{"formula": "HgMg3S3Te", "sg": "R3m", "xc": "PBEsol", "shear modulus (Hill average) [GPa]": 14.41, "Young's modulus (Hill average) [GPa]": 39.49, "elastic constant C11 [GPa]": 77.74, "elastic constant C12 [GPa]": 40.69, "elastic constant C13 [GPa]": 35.04}
{"formula": "O6SnSr2Zr", "sg": "C2/m", "xc": "rigid-ion Morse (force field)", "shear modulus (Hill average) [GPa]": 76.45, "Young's modulus (Hill average) [GPa]": 197.2, "Poisson's ratio (Hill average)": 0.289, "longitudinal speed of sound in a polycrystal [km/s]": 6.662, "transverse speed of sound in a polycrystal [km/s]": 3.626, "elastic Debye temperature [K]": 502.8}
{"formula": "NaSbTe2", "sg": "R3m", "xc": "PET-OMat-S (machine-learned potential)", "shear modulus (Hill average) [GPa]": 11.64, "Young's modulus (Hill average) [GPa]": 30.90, "elastic constant C11 [GPa]": 52.39, "elastic constant C12 [GPa]": 20.14, "elastic constant C13 [GPa]": 17.34, "elastic constant C33 [GPa]": 53.13}
{"formula": "Pu2O3", "sg": "P-3m1", "xc": "PBEsol", "shear modulus (Hill average) [GPa]": 48.00, "Young's modulus (Hill average) [GPa]": 130.4, "elastic constant C11 [GPa]": 233.7, "elastic constant C12 [GPa]": 146.5, "elastic constant C13 [GPa]": 115.3, "elastic constant C33 [GPa]": 180.4}
{"formula": "Al2TiW5", "sg": "P-4m2", "xc": "EAM (force field)", "shear modulus (Hill average) [GPa]": 101.5, "Young's modulus (Hill average) [GPa]": 268.7, "elastic constant C11 [GPa]": 441.5, "elastic constant C12 [GPa]": 154.8, "elastic constant C13 [GPa]": 156.8, "elastic constant C33 [GPa]": 463.0}
{"formula": "CaAg6Pb2", "sg": "P4/mmm", "xc": "MACE-MPA-0 (machine-learned potential)", "shear modulus (Hill average) [GPa]": 12.03, "Young's modulus (Hill average) [GPa]": 33.16, "elastic constant C11 [GPa]": 52.77, "elastic constant C12 [GPa]": 44.66, "elastic constant C13 [GPa]": 41.92, "elastic constant C33 [GPa]": 48.76}
{"formula": "CoPdV6", "sg": "Pm-3", "xc": "SevenNet-l3i5 (machine-learned potential)", "shear modulus (Hill average) [GPa]": 56.81, "Young's modulus (Hill average) [GPa]": 156.8, "elastic constant C11 [GPa]": 299.8, "elastic constant C12 [GPa]": 175.7, "elastic constant C44 [GPa]": 53.56, "Poisson's ratio (Hill average)": 0.380}
{"formula": "Ir2PdSi2", "sg": "P-3m1", "xc": "PET-OMat-S (machine-learned potential)", "shear modulus (Hill average) [GPa]": 50.66, "Young's modulus (Hill average) [GPa]": 140.4, "elastic constant C11 [GPa]": 308.1, "elastic constant C12 [GPa]": 187.2, "elastic constant C13 [GPa]": 159.0, "elastic constant C33 [GPa]": 238.4}